According to DFT (PBEsol), Se substituting for Cu at the Σ5 (310)[001] symmetric tilt grain boundary in fcc Cu (one Se atom per 0.20 nm² of boundary, pulled along its normal at 0 K with the lateral lattice held, 40-site bicrystal 3.6 Å across at its narrowest with boundaries 12 Å apart) (remark: not checked against measurements) has a relative change in ideal tensile strength, (σ_max − σ_max(clean GB))/σ_max(clean GB) of -29.1 %. According to a mean-field microkinetic model on rev-vdW-DF2 (worse than guessing on published processes), thermal ALD of Rh on Rh(111) from RhH(PF3)4, then O2, then CH3OH (doses: 10 Pa for 2 s then 100 Pa for 10 s then 100 Pa for 10 s, with 5 s purges) (remark: this model missed its lab check; unlimited, CVD-like growth from an endless supply of gas) has a net Rh loading per cycle at T = 100 °C of 1.4 atoms/nm². At the HSE06 on r²SCAN geometries level, a Ga atom (neighbours O at 1.81, 1.84 and 1.87 Å; nearest metal Ga at 2.80 Å; 1.69 Å from the defect) with the most spin in its sphere at an O vacancy (charge +1; the missing O was bonded to 3 Ga; nearest metals Ga at 1.7 Å, Ga at 1.9 Å, Ga at 2.3 Å, In at 3.5 Å and Ga at 3.7 Å) in amorphous In-Ga oxide (In:Ga = 1:5) (remark: a learned potential made the glass; this form is never the stable one in HSE06) shows an atomic s spin population ρs in the PAW sphere of 0.066 electrons, a p-orbital spin population in the atom's PAW sphere of 0.100 electrons and a d-orbital spin population in the atom's PAW sphere of 0.017 electrons. At the PBEsol + defect scattering theory level, Cl on a lattice site in Mo (Im3̄m) shows a specific residual resistivity (dilute limit) of 7.87 μΩ cm per at.%. According to transition-state theory on rev-vdW-DF2 on r²SCAN+rVV10 geometries, one H2 molecule on free-standing monolayer h-BN with a ten-atom hole (two fused rings) whose 8 rim atoms each carry one H (the relaxed defect's two sides differ, and one is called the upper) (remark: not checked against measurements; rough, by a factor of ten or more; no tunnelling) has a log10(k/s⁻¹) for crossing the permeation barrier, per pore, from the gas at 1 bar and 25 °C of 6.4 and a log10(k/s⁻¹) for crossing the permeation barrier, per pore, from the gas at 1 bar and 400 °C of 7.3. At the transition-state theory on rev-vdW-DF2//r²SCAN+rVV10 level, the etch step (*O)3Si(OH) + HI(g) → (*O)3SiI + H2O(g) (HI replacing OH) on amorphous SiO2 with 4.1 OH per nm² (at a site where one Si atom starts bonded to O at 1.59, O at 1.61, O at 1.64, O at 1.65 Å, 1.45 nm² cell) (remark: r2SCAN+rVV10 missed its lab check on barriers; a lower path may exist; one patch of a glass that a learned potential made; one site of one small amorphous model; the surface is metastable, as it has a lower form) shows a log10 of the pseudo-first-order rate constant in s⁻¹ per free site, from the gas at 1 Torr and 25 °C of -20.1, a log10 of the pseudo-first-order rate constant in s⁻¹ per free site, from the gas at 1 Torr and 250 °C of -10.4, a log10 of the pseudo-first-order rate constant in s⁻¹ per free site, from the gas at 1 Torr and 600 °C of -5.1, a log10 of the rate constant (s⁻¹) from the adsorbed state at 25 °C of -15.5, a log10 of the rate constant (s⁻¹) from the adsorbed state at 250 °C of -3.3 and a log10 of the rate constant (s⁻¹) from the adsorbed state at 600 °C of 3.2. According to rev-vdW-DF2, the reaction Mo(cyclo[CCHCHCHCH])* → Mo* + cyclo[CCHCHCHCH]* on Si-terminated tetragonal MoSi2(112) (remark: this method missed its lab check) has a forward activation barrier from the adsorbed reactant of 3.10 eV. At the r²SCAN+rVV10 level, the band of the antisymmetric B-H stretch of BH2 bonded to Ge and Si (one mode per cell) at the reacting site after the step B2H6(g) → BH3* + BH3(g) (at the two atoms of one dimer (bare Si and bare Ge)) on Si(001)-2×1 with adsorbed H on all spectator sites (2.4 nm² supercell) (remark: the product may have lower forms) shows an ω_harm of 2626 cm⁻¹, an anharmonic vibrational frequency in the Morse approximation of 2523 cm⁻¹ and a harmonic frequency with H replaced by D of 1967 cm⁻¹. At the r²SCAN+rVV10 level, one Ar atom in hydrogenated amorphous carbon (a-C:H) with 36% H (modelled as C96H54) (at one cell's bottleneck, in a ring of 24 C atoms, centred 1.72 Å from the nearest atom of the undisturbed glass, closest contact Ar to H 2.09 Å, at the transition state) (remark: the glass is a bond-switching model) shows a highest harmonic frequency from the guest-only partial Hessian of 300 cm⁻¹ and a 2nd highest harmonic normal-mode frequency of the gas species with the glass network fixed of 90 cm⁻¹. According to DD-r²SCAN + one-dimensional multiphonon theory with HSE06 coupling, a vacancy of Ga in InGaZnO4 (P2/m) (with its cations ordered, net spin 1 μB at charge -2 and 0 μB at charge -3) (remark: one charge is never the lowest (negative U); the same atoms are lower as another defect; the carrier changes its orbital on the way; other routes probably dominate; such values missed their lab check badly, and real capture can be far faster) has a σn (direct multiphonon, 300 K, q = -2) of 2.4e-20 cm². According to harmonic transition-state theory on optB88-vdW//rev-vdW-DF2, the reaction Ni(iPr-dad)* → Ni* + iPr-dad* on Al/Ni-terminated NiAl(110) (iPr-dad: 1,4-diisopropyl-1,4-diazabutadiene) (remark: the same calculation in rev-vdW-DF2 missed its lab check on barriers; only an estimate, as no saddle converged) has a log10 of the rate constant of the forward reaction in s⁻¹ at 200 °C of 6.5, a log10 of the rate constant of the forward reaction in s⁻¹ at 300 °C of 7.4, a log10 of the rate constant of the forward reaction in s⁻¹ at 400 °C of 8.0 and a log10 kb (s⁻¹ per site, unit coverages) at 300 °C of 10.4. At the optB88-vdW//rev-vdW-DF2 level, atomic N adlayer on Al-terminated Al₃Ta(110) (1.4 nm² surface supercell) (remark: not checked against measurements; the surface itself rearranges; at best metastable in rev-vdW-DF2; may be far too high, as forms that rebuild the surface were set aside) shows a ΔEf per adsorbate at 11.5 nm^-2 vs. N₂(g), mean of -1.10 eV and a ΔEf per adsorbate at 12.2 nm^-2 vs. N₂(g), mean of -1.00 eV. At the harmonic transition-state theory on optB88-vdW//rev-vdW-DF2 level, splitting of RuO(C₆H₆)* into co-products RuO* and C₆H₆* on the (101̄1) face of ruthenium (remark: the same calculation in rev-vdW-DF2 missed its lab check on barriers; close to its periodic image, so may depend on the cell's size) shows a log10 of the rate constant of the forward reaction in s⁻¹ at 200 °C of 10.9, a log10 of the rate constant of the forward reaction in s⁻¹ at 300 °C of 11.1, a log10 of the rate constant of the forward reaction in s⁻¹ at 400 °C of 11.3 and a log10 kb (s⁻¹ per site, unit coverages) at 300 °C of 9.2. At the PBEsol on r²SCAN geometries level, an extra Cu atom in silicon-rich hydrogenated amorphous silicon nitride (SiN:H) with 13% H (charge +1, Fermi level at mid-gap, mean over cells' lowest sites) (remark: not checked against measurements; the glass is a bond-switching model) shows an E_sol vs. bulk Cu of 1.48 eV and an E_sol (ref. free Cu atom) of -2.59 eV. According to RPBE//rev-vdW-DF2, the reaction Co(CH3C(CH2)CH3)(tmeda)Cl* → Co(tmeda)Cl* + CH3C(CH2)CH3* on Al/Co-terminated CoAl(110) (tmeda: tetramethylethylenediamine) (remark: this method puts whole depositions too far uphill; a bond is so stretched that an adsorbate may be little more than its pieces) has a surface reaction energy ΔE, each adsorbate in its own cell of -1.42 eV. According to PBEsol at r²SCAN's lattice, C on Al's site next to interstitial O in α-Al2O3 (R-3c) (charge -3, C1 symmetry) has an interatomic distance d_C–O from the defect C, averaged over 2 adjacent O atoms of 1.263 Å and a minimum O-C bond distance at the defect site of 1.248 Å. At the LC-ωPBE-D3(BJ)/SMD//B3LYP-D4 level, the aqueous cleavage of the Si-N bond of Si(OH)3-NH2 (a cluster model of silicon nitride) by HF with H3O⁺ (3 further explicit waters, etchant at 1 mol/L, its parts already together, associative path) (remark: this method missed its lab check) shows a reactant-complex free energy at 25 °C, referenced to the free reactants of -20.3 kJ/mol, a ΔG‡(TS1) vs. separated reactants (Si–F formation + H transfer, 25 °C) of -7.5 kJ/mol, a free energy of the adduct intermediate relative to the isolated reactants at 25 °C of -55.5 kJ/mol, a G(TS2) − G(separated reactants) for Si–N bond breaking with H transfer at 25 °C of -23.1 kJ/mol and a G(product complex) − G(separated reactants) at 25 °C of -97.9 kJ/mol. According to PBEsol + non-self-consistent spin-orbit coupling on rescaled r²SCAN geometries, a free-standing 0.57 nm diameter [111] nanowire of IrAl (Pm-3m) (10 atoms per repeat, as Al5Ir5, 300 K, current along the wire) (remark: not checked against measurements; very sensitive to the Fermi level) has a G_ball (ΔEF = -0.2 eV) of 1.84 G₀, a G_ball (ΔEF = -0.1 eV) of 1.74 G₀, a G_ball (ΔEF = +0.1 eV) of 2.58 G₀ and a G_ball (ΔEF = +0.2 eV) of 2.75 G₀. According to B2GP-PLYP-D3(BJ)//ωB97X-D3(BJ), gaseous SOBr2 (name: thionyl bromide) (remark: not checked against measurements) has a vertical ionisation energy (VIE) of 10.65 eV, an adiabatic IE of 10.28 eV, an electron affinity at the fixed neutral geometry of 1.11 eV, an AEA of 2.71 eV and an anion VDE of 4.29 eV. At the PW6B95-D3(BJ)//ωB97X-D3(BJ) level, the product complex of the gas-phase abstraction ReF6 + SiH3 → ReF5 + SiH3F (triplet) (remark: not checked against measurements; strong spin-orbit coupling is left out) shows an enthalpy relative to the separated reactants at 298 K of -309.5 kJ/mol. According to transition-state theory on HSE06-D3(BJ)//r²SCAN+rVV10, the reaction O-H* + HfI4 → O-HfI3* + HI at a full inhibitor layer of bis(dimethylamino)dimethylsilane (bound by SiMe2(NMe2)2 + H* → SiC4H12N* + C2H7N; 1.7 per nm²) on amorphous HfO2 with 6.7 OH per nm² (1.19 nm² cell, gas at 10 Pa) (remark: not checked against measurements; an unconfirmed saddle; includes a rearrangement of the surface; one patch of a glass that a learned potential made; other bonds change too; with estimated vibrations) has a log10 of net reaction events per site per second at 150 °C, disregarding competing reactions of 4.0, a log10 of net reaction events per site per second at 250 °C, disregarding competing reactions of 3.9 and a log10 of net reaction events per site per second at 350 °C, disregarding competing reactions of 3.9. According to RPBE//rev-vdW-DF2, RhI₂ adsorbed at the Si-terminated (011) face of MnP-structured RhSi, with axes b < a < c (remark: the same calculation in rev-vdW-DF2 missed its lab check) has an energy of formation from Rh(s), HI(g) and H₂(g) of -2.08 eV. At the ωB97X-D3(BJ) level, gaseous SbOBr2⁻ (singlet, anion of: dibromooxoantimony) shows a Sb partial atomic charge (Hirshfeld) of 0.29 e, an O partial atomic charge (Hirshfeld) of -0.56 e and a per-atom Br Hirshfeld charge of -0.36 e. According to binary-encounter-Bethe (BEB) theory on Hartree-Fock orbitals with an ωB97M-V threshold, gaseous CFClBrI (name: bromochlorofluoroiodomethane) (remark: not checked against measurements) has a peak value of the total electron ionisation cross-section Q_ion of 13.8 Å² and an electron impact energy at maximum σ_ion of 69 eV. At the RPBE on r²SCAN+rVV10 geometries level, single Cs atom on freestanding single-vacancy (SV) graphene, one C atom removed (remark: not checked against measurements) shows a through-sheet diffusion barrier from where the atom lands of 10.21 eV. According to rev-vdW-DF2, CH3NC(CH2)NCH2 adsorbed on Si-terminated NiSi2(111) (remark: this method missed its lab check) has an E_f [CH₄(g)/NH₃(g)/H₂(g) reference] of 4.16 eV. At the r²SCAN+rVV10 level, freestanding 2H-MoS₂ (monolayer, 4% biaxial tensile strain) with one S interstitial inside the sheet (remark: the carrier is lower when delocalised; the same atoms are lower as another defect; such values missed their lab check) shows a transition level ε(0/1-) measured from the VBM of 1.31 eV, a transition level ε(0/1-) measured down from the CBM of -0.43 eV and an ε(0/-1) − E_vac of -4.59 eV. At the hybrid DFT (HSE06) level, Hf incorporated on the Mo sublattice in 2H-MoTe₂ (remark: spin-orbit coupling matters here, and is left out; less sure for a partly filled d or f shell) shows a transition level ε(0/1-) measured from the VBM of 0.33 eV, a transition level ε(0/1-) measured down from the CBM of 0.88 eV, a transition level ε(1-/2-) measured from the VBM of 0.68 eV and a transition level ε(1-/2-) measured down from the CBM of 0.53 eV. At the DFT (r2SCAN) level, the Σ11 (554)/(-1-18)[1-10] asymmetric tilt grain boundary in bcc W (remark: not checked against measurements) shows a work of separation relative to the crystal's relaxed free surfaces of 5.29 J m⁻² and an ideal work of cleavage of the bulk crystal on the GB planes of 8.12 J m⁻². At the DLPNO-CCSD(T)/CBS//B3LYP-D4 plus ωB97M-V/SMD solvation level, the aqueous reaction H2O + H8Si4 (SMILES [SiH2]1[SiH2][SiH2][SiH2]1) → SiH2(OH)(SiH2SiH2SiH3) (1 M undissociated species in pure water, implicit solvent only) (remark: checked against only a few measurements) shows a ΔrG(25 °C) of -89.4 kJ/mol. According to scalar-relativistic LDA, an isolated pair of neutral Be and I atoms (lowest electronic state found, relative to the separate atoms) (remark: not checked against measurements; the basis may hold a barely bound electron too tightly) has a potential energy of interaction with the atoms 0.3 Å apart of 1734.6 eV. According to PBE0-D3(BJ)/SMD//B3LYP-D4, the combined attack of HF and H₃O⁺ in aqueous solution that cleaves the Si–N bond at a SiH-NH vertex of the Si₄(NH)₆ cage (silicon nitride cluster model, H on the other vertices) (3 additional explicit water molecules, 1 M preassociated etchant, direct pathway without an adduct, not the lowest pathway found) (remark: this method missed its lab check; ωB97M-V's Si-N barriers are far below those from measured etch rates) has a largest free energy barrier at 25 °C measured from the reactants or any preceding minimum of 4.0 kJ/mol.